Calculated properties

Q: What does r²SCAN+DMFT at 600 K with U = 3.2 eV, J = 0.4 eV and a fixed double counting, paramagnetic give for FeCo4Al3 in P4/mmm (u: 3.2, j: 0.4, double counting: fixed, bands: r2scan, kelvin: 600)?
A: The calculated paramagnetic-phase band gap from dynamical mean-field theory is 0.0 eV, the largest screened local moment along one axis from paramagnetic DMFT is 1.00 Bohr magnetons and the largest DMFT instantaneous local moment m_inst along the spin quantisation axis is 1.86 Bohr magnetons.